With HSE06 on r²SCAN geometries, we obtain for a Zn atom (bonded to 4 O; 3.45 Å from the defect) at interstitial H (charge -1; as a hydroxyl; nearest metals Zn at 2.5 Å, Ga at 2.5 Å, In at 2.6 Å, In at 2.7 Å and Zn at 3.0 Å) in amorphous InGaZnO4 with a low mass density of 5.24 g cm⁻³ (remark: such values missed their lab check; a learned potential made the glass; metals trap two of the electrons, and in HSE06 such forms are almost never as stable as charge +1; includes a lasting rearrangement of the glass) a ⁶⁷Zn NMR quadrupolar coupling parameter C_Q of 10.4 MHz.